Computed values

formula, system, method, remark, log10 of the uptake rate on W(110) over that on SiOCH (250 °C), log10 of the uptake rate on W(110) over that on SiOCH (400 °C), log10 of the uptake rate on W(110) over that on SiOCH (550 °C)
"bare W(110) vs. methylated a-SiO₂ as a SiOCH model (2.8 nm⁻² Si-CH₃, 1.4 nm⁻² OH)", "initial uptake of WF6 with no inhibitor, precursor gas at 10 Pa", transition-state theory on optB88-vdW//r²SCAN+rVV10 (no better than guessing on published processes), "r2SCAN+rVV10 missed its lab check on sticking probabilities; first steps on ideal surfaces, not a film's selectivity; one patch of a glass that a learned potential made; the slab may have a lower form; this approach missed its lab check on selectivity", 8.3, 7.4, 6.8